Task: estimate the HSE result for the point defect As_Se (next to 5 Ba and 1 Ca) in ordered Ba0.75Ca0.25Se (Cmmm, No. 65) (substitution level 1/16).
Answer: calculated maximum gap around the Fermi energy 1.012 eV, calculated energy of the lowest unoccupied state relative to the highest occupied state 0.895 eV and net magnetic moment of the simulation cell (spin only) 1 Bohr magnetons

Q: What does WC give for kieserite-type H2NiSeO5?
A: The calculated maximum gap around the Fermi energy is 1.261 eV and the calculated energy of the lowest unoccupied state relative to the highest occupied state is 1.261 eV.

Task: estimate the HSE result for a neutral H interstitial in Ga5AlP3As3 (P3m1) (36-atom cell).
Answer: calculated maximum gap around the Fermi energy 1.567 eV and calculated energy of the lowest unoccupied state relative to the highest occupied state 0.000 eV

Q: What does HSE give for the neutral point defect Ag_I in Ba2AgO6I (R-3, No. 148) (supercell size: 40 atoms) (remark: doubtful: the moment doesn't fit the electron count, so bands are partly filled on this k-mesh)?
A: The calculated maximum gap around the Fermi energy is 0.269 eV, the calculated energy of the lowest unoccupied state relative to the highest occupied state is 0.000 eV, the net magnetic moment of the simulation cell (spin only) is 1 Bohr magnetons and the largest local magnetic moment (spin contribution) is 0.196 Bohr magnetons.

Q: What does HSE give for a sheet of In2Si2P3Br3?
A: The calculated maximum gap around the Fermi energy is 2.464 eV and the calculated energy of the lowest unoccupied state relative to the highest occupied state is 2.464 eV.

Task: estimate the HSE result for AgCuFe2O4 (P-6m2, No. 187).
Answer: calculated maximum gap around the Fermi energy 1.612 eV, calculated energy of the lowest unoccupied state relative to the highest occupied state 1.612 eV and largest local magnetic moment (spin contribution) 4.218 Bohr magnetons

Task: estimate the GGA-PBEsol result for the neutral point defect As_i in ordered AlAs0.25Sb0.75 (I-42m, No. 121) (supercell size: 32 atoms).
Answer: calculated maximum gap around the Fermi energy 0.497 eV and calculated energy of the lowest unoccupied state relative to the highest occupied state 0.000 eV

Task: estimate the r²SCAN result for the point defect F_O (site 2 of 3) in Bi3GaO6 (P21/c, No. 14) (substitution level 1/24).
Answer: calculated maximum gap around the Fermi energy 2.463 eV and calculated energy of the lowest unoccupied state relative to the highest occupied state 0.000 eV